Calculations on CuAl5 in P4/mmm with r2SCAN meta-GGA yield a density of 3.667 g/cm³, a mean distance to the nearest neighbour of 2.694 Å, a lattice constant a of 2.818 Å, a lattice constant c of 11.31 Å and a mean distance from Cu to its 12 nearest neighbours of 2.665 Å.

With vdW-DF-cx, we obtain for Co$_{2}$Cu$_{2}$NiAg in Amm2, No. 38 (1:1 superlattice) (remark: doubtful: it includes the strain energy of another functional's geometry) a formation energy of 0.3 eV/atom.

Calculations on PbTiS$_{3}$ in Pm-3m, No. 221 with r2SCAN meta-GGA yield a density of states within about 0.4 eV of the Fermi level of 0.249 states/eV per atom.

Calculations on ordered HgGeSe$_{0.5}$S$_{0.5}$ in P2$_{1}$/m, No. 11 (2:2 superlattice) with PET-OMAD-S+D3(BJ) (machine-learned potential) yield a volume of 21 Å³/atom.